Calculated properties

| Crystal | Symmetry | Case | Functional | Remark | Work function φ [eV] |
|---|---|---|---|---|---|
| Ga₆In₂Se₇S | - | I_Se defect (site 1 of 7) in a sheet, 1/14 substitution | hybrid DFT (HSE06) | doubtful | 4.36 |
| FeTaTe3 | P21/m | sheet, 2 layers | rev-vdW-DF2 | - | 4.93 |
| monoclinic TiHfN₂(1 0 0) surface | C2/m | 13.9 Å thick | optB86b-vdW | - | 3.74 |
| monoclinic Hf₅ScC₆(0 1 0) surface | C2/m | 9.8 Å thick | HSE12s | - | 3.77 |